{"compound": "elementary step *Al(CH3)3 + *MoOF4 → *Al(CH3)3F + *MoOF3 on the Mo(110) surface", "method": "optB88-vdW//rev-vdW-DF2", "remark": "this method puts whole depositions too far uphill", "ΔrE for separately adsorbed species [eV]": -0.50}
{"compound": "SiF2CH3* dissociation into CH3* and SiF2* on Ru(0001)", "method": "rev-vdW-DF2", "remark": "not checked against measurements", "ΔrE for separately adsorbed species [eV]": -0.36}
{"compound": "a-SiO2 with 4.1 OH/nm²", "system": "reaction O-SiH(NMe2)2* → O-SiH(NMeCH2)* + HNMe2 (hydrogen transfer between ligands; following O-H* + SiH(NMe2)3 → O-SiH(NMe2)2* + HNMe2; the grafted Si is bonded to one O of the surface), 1.45 nm² cell", "method": "HSE06-D3(BJ)//r2SCAN+rVV10", "remark": "not checked against measurements; one patch of a glass that a learned potential made", "reaction energy to separated products at the most favorable site found [eV]": 2.68}